{"compound": "N1 V2", "space_group": "P-31m, No. 162", "system": "Ru impurity, chemical potentials bounded by the elemental phases or spontaneous vacancy formation, competing compounds not considered", "method": "r2SCAN", "remark": "this method missed its lab check; this route is in doubt", "equilibrium activation energy of diffusion by V vacancies, from its most stable site (V-rich) [eV]": 4.96, "equilibrium activation energy of diffusion by V vacancies, from its most stable site (N-rich) [eV]": 3.32}